At the rev-vdW-DF2 level, the band of the Si-O stretch of OH bonded to Si (mixed with the bend of OH bonded to Si; motion of the slab's own bonds; 5 modes per cell) at the reacting site before the step O-SiMe3* + SiCl4 → O-SiCl3* + SiMe3Cl (earlier: SiMe3(NMe2) binds at O-H and loses NMe2 as HNMe2) on hydroxylated (101) face of α-cristobalite SiO2 with 4.9 OH nm⁻² present as single silanols (A_cell = 1.6 nm²) (remark: such values missed their lab check in r2SCAN+rVV10) shows an ω_harm (intensity-weighted mean) of 895 cm⁻¹.
According to PBE0-D3(BJ)//ωB97X-D3(BJ), the gas-phase dissociation La(NMe2)3 → La(NMe2)2 + NMe2 (remark: not checked against measurements) has a ΔE_diss(0 K) of 3.25 eV.
At the HSE06 on r2SCAN geometries level, an H atom (neighbours Ga at 1.65 Å (which has 4 O), Ga at 1.80 Å (4 O); nearest O at 2.33 and 2.37 Å; H at 2.00 Å) at an O vacancy with two H 4.0 and 5.8 Å away (charge +2; as one H on metal and a hydroxyl; the missing O was bonded to 3 Ga; the metals nearest to the vacant site are Ga at 2.1 Å, Ga at 2.2 Å, Ga at 2.6 Å, Ga at 2.8 Å and Ga at 3.0 Å) in amorphous indium gallium oxide with an atomic In:Ga ratio of 1:5 (remark: such values missed their lab check, which had only other elements; a learned potential made the glass; includes a lasting rearrangement of the glass) shows a ²H QCC (C_Q) of 0.057 MHz and an asymmetry ηQ of the quadrupole coupling tensor of 0.73.
According to PBE0-D3(BJ)/SMD//B3LYP-D4 with no outer waters, the aqueous conversion of [Co(C2H2N3)(C2H3N3)(H2O)4]⁺ (octahedral, quartet, ligand bound by 2 ring N, protonated at ring N) to [Co(C2H3N3)2(OH)(H2O)]⁺ (tetrahedral, quartet, ligand bound by 2 ring N, protonated at ring N ×2) (balanced by liquid water; ligand, in any protonation state: 1,2,4-triazole) (remark: not checked against measurements) has a standard free energy change ΔG° at 25 °C of 11.0 kJ mol⁻¹.
At the r2SCAN molecular dynamics level, the recoil ejection of HfCl from the surface of amorphous HfO2 with 6.7 OH per nm², then with OH replaced by Cl at 6.7 per nm² (one trajectory at a recoil energy of 15.38 eV, collective outward-normal kick to HfCl including bridging ligands, 3 Hf-O, 3 Hf-Cl and 1 Cl-Hf surface bonds, Hf 3.66 Å below the highest atom, 1.19 nm² cell, 0 K, departing species defined as the kicked atoms and any ligands hanging on them, excluding any that split off) (remark: may be off, as the trajectory didn't conserve energy well; a learned potential made the glass) shows an elevation gain of the departing fragment at 15.21 fs of 0.55 Å, an elevation gain of the departing fragment at 31.55 fs of 1.06 Å, an elevation gain of the departing fragment at 48.88 fs of 1.51 Å, an elevation gain of the departing fragment at 71.79 fs of 2.00 Å, an elevation gain of the departing fragment at 101.95 fs of 2.52 Å and an elevation gain of the departing fragment at 137.74 fs of 3.03 Å.
According to HSE06//r2SCAN+rVV10, the removal of one surface atom as MgBr2(g) on hydroxylated MgO(111), with 13.1 bridging OH per nm², after replacing 13.1 OH per nm² by Br (0.92 nm² cell) (remark: not checked against measurements; a rebuilt layer, which a real surface needn't reach; an upper bound) has a minimum removal energy over the sites sampled, any ligands coming from the surface of 1.97 eV.
According to r2SCAN+rVV10, a C atom (in C5H7CuO2; bonded to O and 2 C; one of 2 alike) of the adsorbed product of the step Si-H* + Cu(acac)2 → Si-Cu(acac)* + Hacac on 2×1-reconstructed Si(100) slab with both atoms of every dimer singly H-terminated (areal coverage of 0.85 per square nanometer) (remark: the product may have lower forms) has an interatomic distance between bonded C and O atoms of 1.27 Å, a shortest C-C bond distance of 1.40 Å, a length of the longest carbon–carbon bond of 1.50 Å and a Δz above the uppermost heavy atom of the adsorbate-free surface of 3.1 Å.
At the DFT-HSE06 level, a Si vacancy with added 3 H near the interface of SiO2 on 4H-SiC(11-20) (2.3 Å into the 4H-SiC from interface 1) (remark: one site in one model; the defect moves or rebonds away from this site; its rebonding leaves an atom further out short of a bond; not checked against measurements) shows a binding energy against dissociation into 3 free H atoms (positive = bound), with charge +1 conserved of 8.82 eV, a binding energy (positive if bound) relative to 3 free H atoms (Fermi level at the VBM of 4H-SiC) of 7.95 eV and a binding energy (positive if bound) relative to 3 free H atoms (Fermi level at mid-gap of 4H-SiC) of 10.71 eV.
At the TASK on r2SCAN geometries level, crystalline AlAs (F-43m) containing 6.25 S_As impurities per hundred As sites (1.4×10²¹ cm⁻³) (periodically doped with neutral impurities, r2SCAN cell parameters from before doping, excluding SOC) (remark: not checked against measurements) shows a doping-induced shift of the lowest level of the split conduction band edge of -0.233 eV, a CB-edge spectral weight in the lowest split level of 32 %, a conduction band edge shift ΔEc on doping (second-lowest split level) of -0.092 eV and a CB-edge spectral weight in the 2nd-lowest split level of 66 %.
According to harmonic transition-state theory on r2SCAN+rVV10//rev-vdW-DF2, the reaction Si2H6* → 2 SiH3* on Si-terminated C54-TiSi2(111) precovered with 1.7 C6H6 per nm² (lateral cell area: 1.82 nm²) (remark: the same calculation in rev-vdW-DF2 missed its lab check on clean surfaces' barriers; an adsorbed state may be short-lived; it may split as it lands; the saddle is mainly another motion than the bond's breaking; further bonds break past the saddle) has a log10 k_fwd (s⁻¹) at 200 °C of 11.0, a log10 k_fwd (s⁻¹) at 300 °C of 11.2 and a log10 k_fwd (s⁻¹) at 400 °C of 11.3.
At the PBEsol at r2SCAN's lattice level, a S–S defect pair (S_C–S_C) in cubic diamond (C) (charge -1, Cs symmetry, atom: the defect's S, with 6 C and 1 S as neighbours) shows a largest wavenumber from the one-atom partial Hessian (rest of the lattice frozen) of 767 cm⁻¹.
At the r2SCAN+rVV10 level, Al at the coincidence interface of Cu(111) with two sheets of 2H-MoS2 (ground-state solute site, one solute per 1.04 nm² of interface, lattice-matched at 19:12 surface cells with a 6.6° twist, MoS2 strained by -0.2% and -0.2%) (remark: an idealized interface, with no sites tried inside the MoS2) shows a shortest Al-Cu distance from the solute of 2.52 Å, a QTAIM charge of the Al solute of 1.81 e and an atomic volume of the Al solute (Voronoi) of 11.6 Å3.